With PBEsol, we obtain for the (001) surface of Ag3In2Sn2 (space group C2/m) (9.6 Å film) a γ_surf of 0.5 J m-2.
Calculations on the point defect V_Lu^{0} (site 1 of 4) in Ca3Lu4O9 (space group R3) (cell size N_atoms = 32) with PBEsol yield a net spin magnetisation per cell of 3 μ_B and a maximum site-projected spin moment of 0.371 μ_B.
Calculations on Bi substituting for Si (5-fold site) in BaPdSi3 (space group I4mm) (1 in 15) with HSE06 yield a substitutional energy of 0.2 eV.
Calculations on the (001) surface of CaCO3 (space group P-1) (18.7 Å film) with LDA yield a calculated smallest direct gap of 4.427 eV.
Measurements on O2Ru (P42/mnm) find a work function of 4.9 eV. Calculations on the (1 0 0) surface of rutile O2Ru (6.7 Å thick film) with r²SCAN yield an E_vac − EF of 5.8 eV.
Calculations on a neutral Zr vacancy (12-fold site) in Zr3Ni4Si4 (space group Immm) (33-atom cell) with r²SCAN yield a density of states within about 0.4 eV of the Fermi energy of 0.486 states/eV per atom.
Calculations on the (11-20) surface of LaLuO3 (space group P3m1) (7.5 Å film) with LDA yield an electron affinity (EA) of 1.7 eV.
Calculations on Au substituting for Li in Li2BaMg2Si2 (space group R-3m) (1 in 14) with r²SCAN yield a substitutional energy of -0.4 eV.